DFT results

the second transition state in the aqueous cleavage of the Si-N bond of Si(NH2)3-NH2 (a cluster model of silicon nitride) by F⁻, no further explicit waters, etchant at 1 mol/L, associative path; at this point: Si-N breaks; ωB97M-V/SMD//B3LYP-D4; Si-N WBO (bond to leaving group) 0.10; charge of the central Si in Knizia's intrinsic atomic orbital scheme 1.84 e; leaving-nitrogen IAO charge -1.29 e
first intermediate formed when HF2⁻ cleaves the Si-N bond of SiF3-NHSiH3 (a silicon nitride model cluster) in water, 1 further explicit water, etchant at 1 mol/L, associative path; at this point: adduct; ωB97M-V/SMD//B3LYP-D4; Si-N WBO (bond to leaving group) 0.78; charge of the central Si in Knizia's intrinsic atomic orbital scheme 2.00 e; leaving-nitrogen IAO charge -1.20 e
fourth transition state in the aqueous cleavage of the Si-N bond of Si(NH2)3-N(CH3)SiH3 (a cluster model of SiCN) by HF with H3O⁺, 3 further explicit waters, etchant at 1 mol/L, its parts already together, associative path; at this point: Si-F forms; ωB97M-V/SMD//B3LYP-D4; Si-N WBO (bond to leaving group) 0.74; charge of the central Si in Knizia's intrinsic atomic orbital scheme 1.75 e; leaving-nitrogen IAO charge -1.03 e; Wiberg index of the developing Si···F bond 0.09
the second transition state in the aqueous cleavage of the Si-N bond of Si(NHSiH3)(NH2)2-NH2 (a cluster model of silicon nitride) by H3PO4, 3 further explicit waters, etchant at 1 mol/L, associative path; at this point: 2 H transfers; ωB97M-V/SMD//B3LYP-D4; Si-N WBO (bond to leaving group) 0.72; leaving-nitrogen IAO charge -0.98 e
second intermediate in the aqueous cleavage of the Si-N bond of Si(NH2)2(OH)-NHSiH3 (a cluster model of silicon nitride) by acid hydrolysis with H3O⁺, 2 further explicit waters, etchant at 1 mol/L, associative path; at this point: adduct; ωB97M-V/SMD//B3LYP-D4; Si-N WBO (bond to leaving group) 0.71; charge of the central Si in Knizia's intrinsic atomic orbital scheme 1.80 e; leaving-nitrogen IAO charge -1.18 e
third transition state in the aqueous cleavage of the Si-N bond of Si(NH2)(OH)2-N(SiH3)2 (a cluster model of silicon nitride) by H3PO4 with H3O⁺, 3 further explicit waters, etchant at 1 mol/L, its parts already together, associative path; at this point: Si-N breaks; ωB97M-V/SMD//B3LYP-D4; Si-N WBO (bond to leaving group) 0.17; charge of the central Si in Knizia's intrinsic atomic orbital scheme 1.91 e; leaving-nitrogen IAO charge -1.14 e
the second intermediate in the aqueous cleavage of the Si-N bond of SiF3-NHSiF3 (a cluster model of silicon nitride) by F⁻, 3 further explicit waters, etchant at 1 mol/L, associative path; at this point: adduct; ωB97M-V/SMD//B3LYP-D4; Si-N WBO (bond to leaving group) 0.59; charge of the central Si in Knizia's intrinsic atomic orbital scheme 1.96 e; leaving-nitrogen IAO charge -1.23 e; bond order (Wiberg) of the new Si–O linkage 0.35
first-formed intermediate in the aqueous reaction of HF2⁻ with the SiCN model cluster SiF3-N(CH3)2 that breaks the silicon–nitrogen bond, 3 further explicit waters, etchant at 1 mol/L, associative path; at this point: adduct; ωB97M-V/SMD//B3LYP-D4; Si-N WBO (bond to leaving group) 0.72; charge of the central Si in Knizia's intrinsic atomic orbital scheme 1.98 e; leaving-nitrogen IAO charge -0.70 e
second intermediate in the aqueous cleavage of the Si-N bond of Si(OPO(OH)2)(OH)2-NHSiH3 (a cluster model of nitride in phosphoric acid) by two HF, 3 further explicit waters, etchant at 1 mol/L, its parts already together, associative path; at this point: adduct; ωB97M-V/SMD//B3LYP-D4; Si-N WBO (bond to leaving group) 0.44; charge of the central Si in Knizia's intrinsic atomic orbital scheme 1.91 e; leaving-nitrogen IAO charge -0.94 e; bond order (Wiberg) of the new Si–F linkage 0.51
TS1 in water for F⁻ breaking the Si-N bond of the silicon nitride model cluster SiF3-N(SiH3)2, 1 further explicit water, etchant at 1 mol/L, associative path; at this point: Si-F forms; ωB97M-V/SMD//B3LYP-D4; Si-N WBO (bond to leaving group) 0.79; charge of the central Si in Knizia's intrinsic atomic orbital scheme 2.05 e; leaving-nitrogen IAO charge -1.36 e; Wiberg index of the developing Si···F bond 0.08
second intermediate in the aqueous cleavage of the Si-N bond of Si(OH)3-NHSi(OH)3 (a cluster model of silicon nitride) by HF2⁻ with NH4⁺, 3 further explicit waters, etchant at 1 mol/L, its parts already together, associative path; at this point: adduct; ωB97M-V/SMD//B3LYP-D4; Si-N WBO (bond to leaving group) 0.39; charge of the central Si in Knizia's intrinsic atomic orbital scheme 1.91 e; leaving-nitrogen IAO charge -0.97 e; bond order (Wiberg) of the new Si–F linkage 0.53